Relaxed structures from a DFT study of a Si dangling bond (backed by one Ge, one O and one Si) near the interface of HfO2/SiO2 on Si0.5Ge0.5(001) strained to Si

They can include metastable forms and reference structures, such as a clean host or a free molecule. Learned potentials proposed many of the starting structures, and made any amorphous part.

A reaction's end (Ge40H5Hf33O130SSi82, net moment 1 μB), relaxed in r2SCAN:
291
Lattice="10.8885 0 0 0 10.8885 0 1.0953 -0.3708 38.3968" pbc="T T T"
O 2.84 2.748 0.013
O 8.303 8.125 0.056
Si 9.457 9.268 0.138
Si 4.03 3.857 0.163
Si 1.966 7.05 0.243
Si 4.029 9.437 0.231
Si 1.589 1.737 0.273
Si 7.207 6.964 0.345
Si 7.481 1.804 0.429
Si 9.113 3.615 0.438
Si 0.197 8.104 1.439
Si 2.826 0.091 1.499
Si 5.641 2.747 1.544
Ge 5.596 8.223 1.532
Si 8.474 0.041 1.571
Si 3.022 5.487 1.579
Ge 0.067 2.795 1.679
Si 8.302 5.409 1.682
Si 4.247 1.381 2.913
Si 9.754 6.79 2.939
Ge 1.532 9.515 2.887
Ge 7.009 9.602 2.943
Ge 1.545 4.197 2.98
Ge 4.31 6.841 3.032
Ge 9.743 1.318 3.112
Ge 6.921 4.089 3.067
Si 5.577 0.025 4.346
Si 2.908 2.746 4.307
Si 8.377 8.171 4.297
Si 8.35 2.734 4.42
Si 0.162 5.492 4.411
Si 2.914 8.225 4.357
Ge 5.627 5.485 4.499
Ge 0.25 10.839 4.454
Ge 1.606 1.413 5.806
Ge 6.97 1.359 5.764
Ge 4.181 4.093 5.802
Si 9.712 4.099 5.792
Ge 1.561 6.85 5.762
Ge 7.058 6.878 5.827
Ge 9.666 9.505 5.793
Si 4.263 9.554 5.776
Si 2.945 0.025 7.193
Si 8.345 0.028 7.176
Ge 5.61 2.742 7.187
Si 11.049 2.736 7.187
Si 2.892 5.506 7.196
Si 8.387 5.454 7.198
Si 5.607 8.202 7.191
Ge 11.065 8.169 7.217
Ge 4.259 1.389 8.632
Si 9.688 1.372 8.57
Ge 1.544 4.12 8.572
Ge 6.99 4.121 8.606
Si 4.264 6.823 8.583
Ge 9.69 6.81 8.648
Ge 7.013 9.547 8.586
Ge 1.559 9.571 8.606
Ge 5.671 0.036 10.034
Si 10.995 -0.003 9.97
Si 8.341 2.712 9.975
Si 2.938 2.821 9.989
Si 5.586 5.464 9.996
Si 2.938 8.184 9.974
Si 8.347 8.2 10.032
Ge 11.074 5.448 10.06
Ge 1.539 1.393 11.238
Si 4.284 4.13 11.448
Ge 9.619 4.084 11.418
Ge 6.965 6.812 11.397
Ge 1.583 6.868 11.426
Ge 4.294 9.527 11.405
Si 9.676 9.545 11.439
Ge 7.028 1.406 11.495
Si 2.916 0.099 12.634
Ge 11.049 2.67 12.718
Si 2.966 5.531 12.824
Si 8.295 5.472 12.834
Si 11.046 8.198 12.806
Si 8.329 -0.043 12.898
Si 5.613 2.763 12.872
Ge 5.663 8.187 12.908
Ge 1.604 9.63 14.029
Si 4.236 1.325 14.141
Ge 1.552 4.111 14.051
Ge 9.741 1.29 14.23
Si 9.691 6.832 14.178
Ge 6.949 4.124 14.328
Ge 4.202 6.892 14.375
Ge 7.029 9.54 14.472
Si 2.647 2.522 15.37
Si 10.873 5.233 15.393
Si 0.537 0.217 15.507
Si 8.678 2.943 15.484
Si 3.253 8.808 15.508
Si 5.045 10.453 15.502
Si 5.835 5.79 15.659
Si 8.256 7.852 15.765
O 1.561 1.424 15.913
O 9.779 4.093 15.916
O 7.033 6.817 16.09
O 3.133 3.292 16.718
O 8.211 2.151 16.833
H 5.272 0.041 16.901
O 11.194 10.315 16.929
O 2.478 8.722 16.983
O 5.125 5.458 17.086
O 8.942 8.078 17.251
Si 1.286 9.409 17.867
O 6.505 3.545 18.113
Si 7.898 2.735 18.313
Si 2.638 3.366 18.261
O 10.135 5.928 18.263
O 1.117 3.975 18.361
Si 5.351 4.622 18.443
Si 9.829 7.505 18.499
H 5.801 8.094 18.479
O 11.244 8.284 18.551
O 9.26 3.515 18.764
O 2.722 1.885 18.879
Si 10.557 4.504 18.944
O 3.867 4.189 18.958
H 4.354 9.317 18.963
O 2.008 10.268 19.037
O 7.486 1.586 19.339
S 4.713 8.054 19.27
O 6.025 5.499 19.624
Si 2.115 0.777 19.871
O 9.037 7.716 19.926
O 0.625 1.316 20.234
O 6.739 10.156 20.335
O 10.756 4.74 20.518
Si 7.592 0.615 20.616
O 9.187 0.314 20.762
O 2.991 0.579 21.203
Si 6.424 5.154 21.162
Si 10.448 1.064 21.401
O 7.873 4.513 21.435
Si 9.215 7.99 21.528
Hf 5.987 8.801 21.558
O 5.312 4.122 21.77
O 6.382 6.636 21.839
O 10.385 8.953 21.897
O 7.143 1.277 22.008
O 3.315 5.763 22.004
Hf 9.773 4.484 22.158
O 10.095 2.44 22.253
O 7.855 8.55 22.318
O 9.351 6.584 22.388
O 4.189 8.245 22.356
O 2.871 3.141 22.498
Si 3.921 4.352 22.533
O 1.589 7.692 22.477
O 11.083 0.282 22.669
Si 3.041 7.168 22.746
O 5.391 10.314 22.876
Hf 3.189 1.02 23.136
Hf 0.712 9.227 23.449
O 11.341 4.834 23.473
Hf 7.602 6.639 23.647
O 2.59 9.96 23.631
Hf 6.595 0.849 23.862
O 4.929 1.975 23.919
O 1.628 1.808 24.078
O 6.507 5.003 24.15
O 3.873 4.586 24.189
Hf 10.47 1.534 24.303
O 8.899 4.861 24.266
O 8.45 1.974 24.354
O 3.358 7.168 24.413
O 5.916 7.594 24.405
Hf 4.487 9.177 24.428
Hf 1.877 3.822 24.511
O 11.491 7.818 24.985
Hf 10.458 6.027 25.069
O 8.755 7.443 25.11
O 10.661 10.586 25.06
O 6.262 10.131 25.199
Hf 7.544 3.6 25.338
Hf 5.075 5.909 25.328
O 3.756 0.341 25.376
O 11.028 3.076 25.59
O 1.403 5.471 25.813
O 6.608 1.659 25.873
Hf 4.573 2.198 26.056
O 2.747 3.008 26.239
O 5.627 4.003 26.263
Hf 2.188 7.309 26.34
O 3.742 8.771 26.342
O 6.732 6.258 26.666
O 3.792 6.014 26.85
O 8.631 9.757 26.85
O 9.807 5.984 26.939
Hf 6.846 -0.254 27.071
Hf 8.325 7.575 27.109
Hf 10.55 10.407 27.116
O 1.483 0.766 27.167
O 8.028 3.744 27.235
O 1.308 9.109 27.195
Hf 3.051 10.465 27.218
O 9.954 1.442 27.353
Hf 0.971 2.707 27.49
O 4.721 0.875 27.679
O 6.516 8.81 27.88
Hf 6.541 4.901 28.227
O 10.003 7.934 28.346
O 1.979 6.898 28.408
O 7.296 1.116 28.513
O 10.417 3.901 28.531
Hf 8.905 2.479 28.701
O 2.268 3.785 28.655
O 4.934 3.651 28.781
Hf 3.409 5.465 28.827
O 8.052 6.16 28.886
Hf 9.983 5.844 29.08
O 5.257 6.375 29.184
O 2.801 9.714 29.185
O 10.648 10.325 29.201
Hf 0.863 8.502 29.303
Hf 5.628 1.861 29.532
O 0.956 1.856 29.672
O 7.328 3.452 29.731
Hf 5.794 8.319 29.712
O 5.438 10.477 29.993
O 3.757 1.496 30.225
O 11.094 6.93 30.444
Hf 2.387 2.959 30.53
O 9.307 1.868 30.599
O 2.937 5.102 30.716
O 7.411 8.201 30.691
Hf 3.629 10.352 30.841
Hf 10.927 0.481 30.91
O 9.564 4.656 31.064
O 4.427 8.458 31.21
O 0.953 9.353 31.212
O 5.877 2.495 31.568
Hf 7.956 3.232 31.719
O 1.974 0.85 31.929
O 1.082 3.679 31.979
Si 10.603 4.494 32.281
Si 7.738 8.395 32.261
O 3.526 3.368 32.403
O 7.102 4.916 32.402
O 9.198 7.833 32.529
Hf 11.191 7.859 32.466
O 9.908 0.081 32.602
O 2.418 7.203 32.587
O 7.488 9.941 32.64
Si 4.859 2.591 32.843
Hf 2.538 5.174 32.786
O 11.259 5.804 32.949
O 7.833 1.695 32.954
O 3.24 9.829 33.022
O 6.526 7.579 33.075
Si 8.435 0.235 33.246
O 4.29 1.109 33.22
Si 2.777 0.467 33.316
O 4.75 5.933 33.267
Hf 4.082 7.943 33.277
O 9.785 3.572 33.379
Si 6.4 5.928 33.413
O 5.463 3.314 34.177
O 11.219 8.712 34.26
O 1.95 0.768 34.634
O 2.463 5.189 34.75
O 7.209 5.833 34.83
O 8.287 0.058 34.871
Si 10.003 3.425 35.04
O 3.444 7.608 35.14
O 11.527 2.869 35.389
O 8.804 2.506 35.578
O 9.669 4.908 35.574
O 9.282 7.46 35.574
O 3.506 2.534 35.657
Si 5.132 2.792 35.703
Si 10.781 8.132 35.691
O 6.213 1.56 35.838
Si 1.976 1.945 35.758
Si 8.515 6.048 35.784
Si 2.468 6.446 35.764
Si 7.826 1.236 35.875
O 11.849 6.975 36.059
O 10.836 9.211 36.941
O 5.464 3.788 36.956
O 1.884 1.247 37.22
O 2.892 5.879 37.231
O 7.91 5.953 37.29
O 8.156 0.776 37.38
H 5.73 9.615 37.386
H 10.688 3.662 37.504
O 4.002 7.948 38.213

A reaction's end (Ge40H5Hf33O130SSi82, net moment 1 μB), relaxed in r2SCAN:
291
Lattice="10.8885 0 0 0 10.8885 0 1.0953 -0.3708 38.3968" pbc="T T T"
O 2.844 2.741 0.01
O 8.309 8.117 0.055
Si 9.46 9.264 0.136
Si 4.033 3.853 0.161
Si 1.971 7.047 0.24
Si 4.037 9.431 0.231
Si 1.593 1.731 0.271
Si 7.21 6.959 0.346
Si 7.485 1.8 0.427
Si 9.118 3.61 0.436
Si 0.203 8.102 1.437
Si 2.832 0.085 1.498
Si 5.647 2.744 1.542
Ge 5.602 8.219 1.535
Si 8.479 0.037 1.571
Si 3.027 5.483 1.579
Ge 0.073 2.791 1.679
Si 8.309 5.404 1.681
Si 4.255 1.376 2.911
Si 9.763 6.785 2.936
Ge 1.54 9.508 2.887
Ge 7.018 9.597 2.946
Ge 1.553 4.191 2.981
Ge 4.317 6.836 3.034
Ge 9.752 1.313 3.111
Ge 6.93 4.082 3.066
Si 5.586 0.023 4.347
Si 2.919 2.741 4.307
Si 8.388 8.165 4.297
Si 8.36 2.73 4.422
Si 0.172 5.489 4.411
Si 2.921 8.22 4.362
Ge 5.638 5.48 4.498
Ge 0.26 10.835 4.454
Ge 1.62 1.405 5.807
Ge 6.982 1.355 5.767
Ge 4.194 4.087 5.802
Si 9.724 4.096 5.793
Ge 1.573 6.84 5.768
Ge 7.072 6.87 5.827
Ge 9.679 9.498 5.792
Si 4.272 9.553 5.778
Si 2.961 0.026 7.204
Si 8.357 0.018 7.176
Ge 5.626 2.743 7.191
Si 11.065 2.731 7.186
Si 8.402 5.449 7.206
Si 2.906 5.495 7.204
Si 5.615 8.194 7.185
Ge 11.078 8.164 7.22
Ge 4.28 1.398 8.644
Si 9.705 1.365 8.562
Ge 1.562 4.102 8.581
Ge 7.002 4.121 8.616
Si 4.281 6.817 8.585
Ge 7.019 9.534 8.579
Ge 1.579 9.56 8.607
Ge 9.706 6.806 8.657
Ge 5.687 0.025 10.032
Si 11.015 -0.008 9.963
Si 8.356 2.699 9.97
Si 2.96 2.821 10.022
Si 5.603 5.472 10.012
Si 2.959 8.175 9.982
Si 8.351 8.196 10.034
Ge 11.103 5.442 10.062
Ge 1.567 1.358 11.248
Ge 9.639 4.076 11.399
Ge 6.972 6.821 11.425
Ge 1.608 6.862 11.439
Ge 4.312 9.524 11.41
Si 9.685 9.548 11.419
Ge 7.051 1.385 11.49
Si 4.301 4.164 11.485
Si 2.904 0.029 12.686
Ge 11.082 2.662 12.691
Si 8.316 5.459 12.825
Si 11.056 8.203 12.783
Si 8.37 -0.046 12.908
Si 5.628 2.74 12.852
Si 2.991 5.578 12.903
Ge 5.679 8.218 12.945
Ge 1.567 4.086 14.032
Si 4.24 1.318 14.122
Si 9.716 6.828 14.147
Ge 1.665 9.487 14.08
Ge 9.828 1.262 14.221
Ge 6.99 4.07 14.29
Ge 4.232 7.013 14.487
Ge 7.075 9.547 14.496
Si 2.653 2.501 15.364
Si 10.907 5.229 15.351
Si 0.606 0.131 15.534
Si 8.755 2.94 15.488
Si 5.887 5.739 15.632
Si 5.201 10.623 15.571
Si 8.289 7.815 15.762
O 1.616 1.355 15.911
O 9.826 4.106 15.941
O 7.167 6.665 16.023
Si 3.896 8.724 16.328
H 0.762 5.876 16.453
O 3.1 3.292 16.712
H 5.628 0.431 16.821
O 8.24 2.161 16.823
O 5.163 5.389 17.047
O 2.403 8.769 17.008
O 11.156 10.323 16.977
O 8.956 8.057 17.248
Si 1.235 9.419 17.935
O 6.501 3.498 18.147
S 5.198 8.345 18.103
H 5.602 9.624 18.162
Si 7.902 2.702 18.312
Si 2.623 3.363 18.259
O 10.073 5.904 18.332
O 1.104 3.972 18.378
Si 5.357 4.6 18.437
Si 9.795 7.487 18.526
O 11.214 8.261 18.588
O 9.257 3.472 18.799
O 2.709 1.881 18.877
O 3.86 4.188 18.939
Si 10.54 4.481 18.973
O 1.926 10.279 19.107
O 7.497 1.507 19.291
O 6.011 5.48 19.62
Si 2.093 0.799 19.891
O 8.996 7.73 19.945
O 0.613 1.372 20.261
O 6.733 10.1 20.3
O 10.753 4.704 20.547
Si 7.585 0.568 20.592
O 9.183 0.293 20.772
O 2.98 0.608 21.217
Si 6.397 5.135 21.152
Si 10.433 1.066 21.41
O 7.844 4.494 21.446
Si 9.182 7.983 21.543
Hf 5.981 8.763 21.527
O 5.278 4.114 21.771
O 6.363 6.621 21.828
O 10.335 8.957 21.935
O 7.109 1.236 21.973
O 3.262 5.741 21.988
Hf 9.742 4.469 22.167
O 4.161 8.216 22.244
O 10.054 2.426 22.278
O 7.817 8.538 22.337
O 9.321 6.573 22.391
O 2.83 3.138 22.51
Si 3.885 4.345 22.526
O 1.555 7.692 22.455
O 11.092 0.284 22.668
Si 3.012 7.165 22.696
O 5.458 10.222 22.86
Hf 3.135 1.031 23.146
Hf 0.7 9.223 23.445
O 11.31 4.833 23.48
Hf 7.575 6.621 23.646
O 2.596 9.941 23.605
Hf 6.584 0.827 23.842
O 4.908 1.934 23.892
O 1.589 1.816 24.098
O 6.478 4.986 24.144
O 3.847 4.579 24.183
Hf 10.441 1.529 24.312
O 8.415 1.954 24.344
O 8.871 4.851 24.274
O 3.341 7.177 24.368
O 5.886 7.579 24.389
Hf 4.466 9.157 24.404
Hf 1.846 3.829 24.517
O 11.469 7.815 24.977
Hf 10.429 6.026 25.067
O 8.727 7.435 25.106
O 10.641 10.578 25.058
O 6.208 10.132 25.208
Hf 7.512 3.587 25.335
Hf 5.047 5.898 25.317
O 3.702 0.348 25.369
O 10.994 3.079 25.597
O 1.379 5.474 25.811
O 6.578 1.652 25.861
Hf 4.546 2.184 26.042
O 2.723 3.008 26.239
O 5.597 3.994 26.259
Hf 2.166 7.311 26.328
O 3.718 8.769 26.32
O 6.707 6.252 26.657
O 3.767 6.016 26.837
O 8.6 9.756 26.838
O 9.784 5.983 26.939
Hf 6.815 -0.258 27.07
Hf 8.297 7.573 27.105
Hf 10.521 10.399 27.113
O 1.454 0.762 27.168
O 8.001 3.738 27.229
O 1.285 9.105 27.186
Hf 3.023 10.46 27.206
O 9.925 1.435 27.347
Hf 0.948 2.703 27.49
O 4.695 0.871 27.669
O 6.495 8.802 27.877
Hf 6.517 4.898 28.221
O 9.979 7.939 28.338
O 1.956 6.899 28.397
O 7.268 1.116 28.508
O 10.391 3.898 28.529
Hf 8.881 2.475 28.695
O 2.243 3.788 28.651
O 4.911 3.652 28.784
Hf 3.385 5.466 28.819
O 8.028 6.159 28.881
Hf 9.959 5.842 29.075
O 5.233 6.375 29.175
O 2.78 9.708 29.176
O 10.628 10.324 29.198
Hf 0.842 8.5 29.297
Hf 5.605 1.862 29.529
O 0.938 1.856 29.67
O 7.309 3.452 29.727
Hf 5.775 8.316 29.711
O 5.414 10.472 29.983
O 3.737 1.493 30.22
O 11.073 6.929 30.436
Hf 2.371 2.96 30.525
O 9.288 1.865 30.593
O 2.919 5.105 30.709
O 7.393 8.199 30.689
Hf 3.605 10.346 30.833
Hf 10.911 0.48 30.906
O 9.548 4.653 31.063
O 4.407 8.455 31.206
O 0.94 9.351 31.206
O 5.862 2.491 31.563
Hf 7.94 3.231 31.715
O 1.958 0.848 31.927
O 1.068 3.678 31.975
Si 10.589 4.492 32.278
Si 7.723 8.395 32.258
O 3.515 3.371 32.396
O 7.088 4.914 32.401
O 9.184 7.835 32.525
Hf 11.177 7.859 32.462
O 9.894 0.079 32.599
O 2.404 7.202 32.585
O 7.473 9.942 32.636
Si 4.845 2.59 32.84
Hf 2.525 5.174 32.783
O 11.245 5.803 32.943
O 7.821 1.695 32.952
O 3.226 9.828 33.017
O 6.513 7.579 33.074
Si 8.421 0.235 33.243
O 4.274 1.109 33.217
Si 2.762 0.465 33.312
O 4.738 5.933 33.265
Hf 4.069 7.942 33.275
O 9.775 3.569 33.378
Si 6.388 5.927 33.413
O 5.452 3.312 34.173
O 11.209 8.708 34.256
O 1.939 0.766 34.633
O 2.451 5.189 34.746
O 7.199 5.832 34.829
O 8.276 0.056 34.868
Si 9.996 3.422 35.039
O 3.432 7.607 35.137
O 11.519 2.867 35.389
O 8.796 2.503 35.577
O 9.66 4.906 35.572
O 9.273 7.458 35.571
O 3.498 2.533 35.655
Si 5.125 2.79 35.7
Si 10.772 8.129 35.69
O 6.206 1.558 35.836
Si 1.969 1.943 35.758
Si 8.507 6.046 35.783
Si 2.458 6.444 35.762
Si 7.819 1.233 35.875
O 11.84 6.971 36.057
O 10.831 9.209 36.937
O 5.46 3.787 36.952
O 1.883 1.244 37.22
O 2.888 5.878 37.228
O 7.905 5.952 37.291
O 8.153 0.773 37.378
H 5.739 9.61 37.387
H 10.693 3.658 37.502
O 4.012 7.941 38.209

A reaction's end (Ge40H5Hf33O130SSi82, net moment 1 μB), relaxed in r2SCAN:
291
Lattice="10.8885 0 0 0 10.8885 0 1.0953 -0.3708 38.3968" pbc="T T T"
O 2.847 2.737 0.001
O 8.312 8.114 0.049
Si 9.461 9.263 0.134
Si 4.033 3.852 0.158
Si 1.97 7.043 0.233
Si 4.037 9.426 0.216
Si 1.594 1.728 0.263
Si 7.213 6.957 0.341
Si 7.484 1.798 0.419
Si 9.118 3.607 0.427
Si 0.204 8.097 1.428
Si 2.833 0.079 1.485
Si 5.646 2.74 1.535
Ge 5.601 8.215 1.522
Si 8.475 0.035 1.563
Si 3.024 5.479 1.57
Ge 0.071 2.785 1.668
Si 8.309 5.398 1.673
Si 4.254 1.37 2.898
Si 9.764 6.78 2.923
Ge 1.541 9.502 2.874
Ge 7.014 9.592 2.932
Ge 1.55 4.185 2.966
Ge 4.317 6.831 3.019
Ge 9.749 1.308 3.101
Ge 6.928 4.078 3.057
Si 5.583 0.015 4.334
Si 2.915 2.735 4.29
Si 2.922 8.213 4.349
Si 8.387 8.16 4.28
Si 8.356 2.723 4.414
Si 0.168 5.477 4.396
Ge 0.257 10.825 4.439
Ge 5.633 5.474 4.487
Ge 1.575 6.824 5.744
Ge 6.979 1.342 5.754
Ge 1.613 1.399 5.783
Ge 4.19 4.076 5.787
Si 9.719 4.089 5.781
Ge 7.069 6.868 5.805
Si 4.274 9.545 5.764
Ge 9.674 9.491 5.777
Si 2.956 0.022 7.177
Si 8.354 0.01 7.171
Ge 5.617 2.727 7.181
Si 11.057 2.716 7.166
Si 8.384 5.441 7.185
Si 2.905 5.485 7.19
Ge 11.076 8.144 7.191
Si 5.626 8.191 7.171
Ge 4.272 1.377 8.631
Si 9.701 1.356 8.555
Ge 1.563 4.075 8.551
Ge 6.99 4.106 8.599
Si 4.298 6.805 8.555
Ge 9.692 6.801 8.623
Ge 7.023 9.528 8.581
Ge 1.57 9.552 8.561
Si 11.008 -0.04 9.933
Si 2.976 8.183 9.918
Ge 5.68 0.02 10.039
Si 8.343 2.694 9.963
Si 2.961 2.817 10.016
Si 5.576 5.44 10.007
Ge 11.08 5.41 10.012
Si 8.367 8.191 10.034
Ge 1.572 1.315 11.199
Ge 1.576 6.881 11.301
Ge 9.634 4.059 11.396
Ge 6.989 6.786 11.379
Ge 4.306 9.503 11.405
Si 9.689 9.554 11.438
Ge 7.019 1.411 11.496
Si 4.233 4.184 11.484
Ge 11.037 2.559 12.639
Si 2.931 0.06 12.664
Si 8.319 5.453 12.822
Si 11.077 8.173 12.767
Si 8.341 -0.04 12.915
Si 5.598 2.789 12.867
Ge 5.71 8.173 12.889
Si 2.754 5.722 13.059
H 1.731 6.598 13.858
Ge 1.571 3.901 13.96
Si 4.292 1.294 14.143
Si 9.759 6.778 14.143
Ge 1.653 9.536 14.055
Ge 9.775 1.261 14.267
Ge 6.996 4.094 14.318
Ge 4.315 6.924 14.425
Ge 7.085 9.489 14.469
Si 10.968 5.122 15.267
Si 2.666 2.417 15.385
Si 0.564 0.119 15.524
Si 8.741 2.961 15.513
Si 5.136 10.456 15.516
Si 3.34 8.83 15.592
Si 5.916 5.759 15.67
Si 8.337 7.79 15.773
O 1.616 1.296 15.942
O 9.848 4.104 15.973
O 7.155 6.722 16.122
H 2.53 5.496 16.152
S 1.444 6.175 16.56
O 3.075 3.245 16.728
O 8.193 2.202 16.849
H 5.407 0.097 16.883
O 11.201 10.233 16.949
O 5.144 5.412 17.064
O 2.627 8.874 17.097
O 9.021 8.056 17.249
Si 1.319 9.393 17.931
O 6.483 3.542 18.232
Si 2.608 3.32 18.284
O 10.064 5.882 18.346
Si 7.868 2.713 18.351
O 1.064 3.838 18.45
Si 5.32 4.638 18.465
Si 9.852 7.481 18.533
O 11.288 8.227 18.584
O 2.756 1.846 18.91
O 9.23 3.458 18.854
O 3.824 4.197 18.943
Si 10.529 4.454 18.994
O 1.909 10.262 19.154
O 7.451 1.495 19.302
O 5.944 5.563 19.639
Si 2.1 0.782 19.918
O 9.045 7.742 19.95
O 0.626 1.373 20.284
O 6.713 10.068 20.322
Si 7.573 0.547 20.591
O 10.757 4.726 20.562
O 9.18 0.293 20.747
Si 6.402 5.189 21.15
O 2.98 0.601 21.253
Si 10.42 1.069 21.406
O 7.851 4.54 21.421
Si 9.229 7.998 21.547
Hf 6.025 8.808 21.651
O 5.304 4.155 21.785
O 6.4 6.667 21.843
O 10.392 8.966 21.913
O 7.127 1.202 21.992
O 3.281 5.767 22.003
Hf 9.742 4.479 22.168
O 4.169 8.245 22.221
O 10.04 2.434 22.268
O 9.352 6.59 22.406
O 7.887 8.572 22.38
O 2.867 3.156 22.528
Si 3.91 4.375 22.541
O 1.571 7.704 22.488
O 11.056 0.293 22.682
Si 3.036 7.196 22.706
O 5.422 10.286 22.915
Hf 3.174 1.048 23.163
O 11.317 4.832 23.485
Hf 0.712 9.244 23.458
O 2.603 9.961 23.637
Hf 7.611 6.647 23.66
Hf 6.605 0.858 23.878
O 4.937 1.978 23.929
O 1.602 1.823 24.085
O 3.862 4.617 24.196
O 6.494 5.022 24.151
Hf 10.451 1.548 24.308
O 8.883 4.877 24.285
O 8.426 1.991 24.354
O 3.371 7.219 24.382
O 5.908 7.628 24.368
Hf 1.866 3.84 24.514
Hf 4.463 9.2 24.456
O 11.485 7.837 24.994
Hf 10.454 6.042 25.071
O 8.754 7.462 25.119
O 10.652 10.603 25.071
O 6.241 10.157 25.23
Hf 7.526 3.619 25.346
Hf 5.067 5.939 25.317
O 3.739 0.357 25.388
O 11.016 3.092 25.599
O 1.404 5.492 25.808
O 6.604 1.678 25.894
Hf 4.571 2.214 26.069
O 2.741 3.019 26.237
O 5.615 4.026 26.263
Hf 2.181 7.328 26.34
O 3.741 8.786 26.361
O 6.725 6.28 26.656
O 3.786 6.036 26.84
O 9.81 6.001 26.943
O 8.622 9.775 26.858
Hf 6.837 -0.24 27.095
Hf 8.32 7.594 27.115
Hf 10.541 10.422 27.122
O 1.474 0.781 27.176
O 8.021 3.764 27.238
O 1.303 9.126 27.2
Hf 3.04 10.483 27.234
O 9.944 1.457 27.36
Hf 0.961 2.721 27.49
O 4.715 0.888 27.688
O 6.515 8.816 27.887
Hf 6.532 4.919 28.221
O 1.97 6.912 28.403
O 9.996 7.952 28.351
O 7.292 1.134 28.53
O 10.412 3.918 28.535
O 2.262 3.798 28.65
Hf 8.899 2.499 28.706
O 4.928 3.661 28.772
Hf 3.399 5.479 28.819
O 8.044 6.178 28.88
Hf 9.975 5.859 29.081
O 5.247 6.386 29.179
O 2.791 9.728 29.195
O 10.642 10.34 29.206
Hf 0.856 8.516 29.308
Hf 5.623 1.883 29.536
O 0.95 1.87 29.673
O 7.321 3.473 29.733
Hf 5.789 8.325 29.717
O 5.435 10.483 29.989
O 3.754 1.508 30.226
O 11.09 6.94 30.444
Hf 2.383 2.971 30.526
O 9.304 1.887 30.602
O 2.936 5.115 30.709
O 7.405 8.2 30.695
Hf 3.632 10.363 30.845
Hf 10.923 0.495 30.913
O 9.556 4.672 31.062
O 4.422 8.467 31.211
O 0.94 9.364 31.217
O 5.871 2.512 31.567
Hf 7.951 3.247 31.721
O 1.97 0.859 31.927
O 1.076 3.693 31.971
Si 10.597 4.505 32.277
Si 7.731 8.404 32.264
O 3.519 3.38 32.4
O 7.096 4.931 32.4
O 9.191 7.843 32.534
Hf 11.184 7.87 32.468
O 9.9 0.094 32.601
O 2.412 7.214 32.585
O 7.48 9.953 32.629
Si 4.852 2.604 32.841
Hf 2.532 5.186 32.78
O 11.253 5.814 32.948
O 7.823 1.705 32.951
O 3.237 9.839 33.021
O 6.519 7.592 33.081
Si 8.426 0.246 33.24
O 4.285 1.119 33.212
Si 2.772 0.476 33.313
O 4.744 5.943 33.264
Hf 4.076 7.952 33.28
O 9.78 3.578 33.372
Si 6.393 5.939 33.414
O 5.458 3.324 34.174
O 11.216 8.72 34.26
O 1.944 0.774 34.63
O 2.457 5.193 34.742
O 7.203 5.839 34.829
O 8.277 0.061 34.863
Si 9.999 3.428 35.034
O 3.436 7.611 35.139
O 11.523 2.874 35.382
O 3.501 2.541 35.649
O 8.799 2.509 35.57
O 9.665 4.912 35.566
O 9.278 7.464 35.569
Si 5.128 2.798 35.699
Si 10.776 8.135 35.69
O 6.207 1.565 35.831
Si 1.972 1.951 35.754
Si 8.512 6.051 35.78
Si 2.461 6.447 35.76
Si 7.82 1.239 35.869
O 11.843 6.975 36.053
O 10.834 9.213 36.937
O 5.463 3.793 36.951
O 1.884 1.247 37.211
O 2.887 5.872 37.222
O 7.909 5.95 37.286
O 8.153 0.774 37.37
H 5.738 9.604 37.371
H 10.69 3.655 37.492
O 4.011 7.935 38.197
